{"compound": "gaseous Mo(N(CH3)2)3(NH2NH)", "method": "PBE0-D3(BJ)//ωB97X-D3(BJ)", "singlet–triplet energy difference (triplet minus singlet) [kJ/mol]": 21.6}
{"compound": "V2AlC (vanadium aluminum carbide)", "space_group": "No. 194", "system": "interstitial boron (B_i) diffusion, highest saddle point along the three-dimensional migration path, B adjacent to 2 C and 2 V", "method": "r2SCAN", "lower local-mode energy ħω_⊥ of boron transverse to the path (frozen host) [meV]": 119, "higher vibrational energy ħω of B perpendicular to the migration path (host atoms fixed) [meV]": 141}
{"compound": "isolated W adatom on Cu(111) under 1.5% biaxial tensile strain", "method": "PBEsol", "remark": "the same calculation in r2SCAN+rVV10 missed its lab check on metal adatoms", "adsorption energy relative to the free atom (negative = bound) [eV]": -3.621}
{"compound": "polar orthorhombic (Pca21) ZrO2 with Y on 6.25% of the cation sites and V on 6.25% of the cation sites", "system": "stress-free, one quasi-random Zr28Y2V2O64 cell, uniform polarization reversal through the tetragonal structure", "method": "r2SCAN", "remark": "not checked against measurements; probably an upper bound", "barrier height for polarization switching [meV per formula unit]": 4.5}
{"compound": "Mo at the coincidence interface of Cu(111) with Ta-terminated WC-type TaN(0001)", "system": "one solute atom per 0.66 nm², matched at 4:3 surface cells, rotated by 30°, TaN strained by -0.6% and -0.6%", "method": "r2SCAN", "remark": "not checked against measurements; an idealized interface, with no sites tried inside the TaN; the host has moments that may be an artifact; the conductor would break within itself first", "E_seg^FS, solute from a bulk substitutional site in Cu to the Cu fracture surface (negative = binding) [eV]": 0.01}
{"compound": "amorphous In2O3", "system": "In atom (bonded to 6 O; 2.53 Å from the defect) at interstitial H (charge -1; as H on metal; nearest metals In at 2.1 Å, In at 2.2 Å, In at 2.4 Å, In at 2.5 Å and In at 3.2 Å)", "method": "r2SCAN", "remark": "not checked against measurements; a learned potential made the glass; usually not the lowest form at this charge; includes a lasting rearrangement of the glass; without the cell's charged background, about 0.2 eV higher per unit of positive charge; with the core hole its sign may differ", "initial-state In 1s core-level shift (CLS) from the mean In binding energy in the defect-free film [eV]": 0.07, "defect-induced initial-state shift in the In 1s binding energy of the same atom [eV]": 0.43}
{"compound": "transition state of the gas-phase abstraction Ru(acac)3 + OH → Ru(CH3C(O)CHC(CH2)O)(acac)2 + H2O", "system": "triplet path; acac: acetylacetonate", "method": "ωB97X-D3(BJ)", "magnitude of ν_imag [cm⁻¹]": 1274, "sum of Hirshfeld charges on the atoms of the first reactant [e]": 0.12, "fragment spin population of reactant 1": 1.37}
{"compound": "CoSi2(111) with Si–Co–Si trilayer termination and 16.4 N atoms nm⁻² adsorbed on the initially clean surface", "system": "cell area 1.10 nm²", "method": "r²SCAN+rVV10", "remark": "a rebuilt layer, which a real surface needn't reach; from a provisional projection; r2SCAN+rVV10's magnetism here may be an artefact", "initial mean ICOHP of intact Si–Co backbonds, surface Si later bonded to 3 added N [eV]": -2.44, "avg. ICOHP (Si–Co back bonds, intact), after modification, surface Si bound to 3 added N [eV]": -2.89}
{"compound": "the reaction ScCl3* + Si* → ScCl2* + SiCl* on Sc/Si-terminated ScSi(010) (axes c < a < b)", "method": "harmonic transition-state theory on rev-vdW-DF2", "remark": "this method missed its lab check on barriers; a bond is so stretched that an adsorbate may be little more than its pieces; close to its periodic image, so may depend on the cell's size", "log10(k_rev/s⁻¹) at 300 °C, per site at unit coverages": 5.7}
{"compound": "BN", "space_group": "F-43m", "system": "C on B's site next to O on N's site, charge -1, spin 1/2, about Cs symmetry, nucleus: C with 2 N at 1.43 Å and 1 B at 1.58 Å, part of the defect and with the most spin", "method": "PBEsol on HSE06 geometries", "¹³C Fermi contact term a [MHz]": 257, "b(¹³C) (where A∥ = a + 2b) [MHz]": 68.4, "∫(ρ↑ − ρ↓) dV over the atom's Voronoi cell [electrons]": 0.587}
{"compound": "the reaction SiH3I* → SiH3* + I* on Si-terminated HfSi(210) (axes b < c < a)", "method": "r²SCAN+rVV10//rev-vdW-DF2", "remark": "not checked against measurements", "reaction energy E_rxn, non-interacting separate adsorbates [eV]": -0.23}
{"compound": "Ga-Zn-O in the amorphous phase (Ga:Zn at. ratio 5:1)", "system": "O atom (bonded to 3 Ga and 1 Zn; 2.68 Å from the defect) at interstitial H (charge -1; as H on metal; nearest metals Ga at 1.6 Å, Ga at 1.7 Å, Ga at 2.8 Å, Ga at 3.0 Å and Ga at 3.1 Å)", "method": "HSE06 on r²SCAN geometries", "remark": "such values missed their lab check; a learned potential made the glass; usually not the lowest form at this charge", "¹⁷O quadrupolar coupling constant C_Q [MHz]": -2.48}